According to rVV10, PdPtSe4 (P2/m, No. 10) has a unit cell dimension a of 5.041 angstrom, a cell length b of 3.829 angstrom and a length of lattice vector c of 6.648 angstrom.
At the PBE+D3(BJ) level, Lu_Hf in CdI2-type HfS2 (+3% (0001) epitaxial strain, dopant fraction 1/9) shows a unit cell dimension a of 3.706 angstrom, a length of lattice vector c of 5.629 angstrom, a mean dopant–neighbour distance over the 6 closest atoms of 2.656 angstrom and a lattice volume change on a per-atom basis of -1.750 %.